Ag2CO3 (C2/m)
functional: DFT (PBE)
formation energy: -0.68 eV/atom
measured: Ag2CO3 (P21/m): formation enthalpy = -121 kcal/mol (298 K)

rhombohedral In4GaN2As3 (R3m)
functional: DFT (PBEsol)
formation energy: 0.13 eV/atom

orthorhombic hafnium germanate (Pmn21)
functional: MACE-MPA-0 (machine-learned potential)
formation energy: -2.64 eV/atom

tetragonal WTiO4 (P-421m)
functional: DFT (PBEsol)
formation energy: -2.52 eV/atom

InGaN2 (R3m)
functional: revPBE
remark: doubtful: it includes the strain energy of another functional's geometry
formation energy: 0.04 eV/atom

TiNbAl6 (C2/m)
functional: rev-vdW-DF2
formation energy: -0.41 eV/atom

hexagonal BeReN2 (P63/mmc)
functional: WC
remark: doubtful: it includes the strain energy of another functional's geometry
formation energy: -0.19 eV/atom

monoclinic TlCoAsO4 (C2/c)
functional: PBE+U
formation energy: -1.50 eV/atom